DFT results

With r²SCAN, we obtain for GdRhBi (space group P6₃mc, no. 186) a cell volume per atom of 23 Å³/atom.
Calculations on CsFeO₂ (space group Cmce, no. 64) with PBE yield a cell volume per atom of 20 Å³/atom.
Calculations on Tl₄CdF₆ (space group I4/mmm, no. 139) with a fit to the RPA's screening (on r2SCAN's bands) yield an inverse screening length of 1.22 Å⁻¹.
With PBE, we obtain for SrNd₂Te₄ (space group I4̄2d, no. 122) a formation energy per atom of -1.5 eV atom⁻¹.
With r²SCAN, we obtain for LaMg2Ni (space group Cmcm) a formation energy per atom of -0.2 eV atom⁻¹.
With r²SCAN, we obtain for Ca₂Pd₄GeSb (space group Pmn2₁, no. 31) a calculated density of 7.34 g/cc, an E_hull (compound itself excluded from the hull) of 12 meV per atom, an E_coh per atom of 4.18 eV atom⁻¹ and a density of states at the Fermi level of 0.29 per eV per atom.
With r2SCAN+rVV10, we obtain for RbIn₃Te₄ (space group P4/mcc, no. 124) a cell volume per atom of 34 Å³/atom.
Calculations on CsScCl3 (space group P63/mmc) with r²SCAN yield a calculated density of 3.26 g/cc, an E_hull (compound itself excluded from the hull) of 9 meV per atom and an E_coh per atom of 4.02 eV atom⁻¹.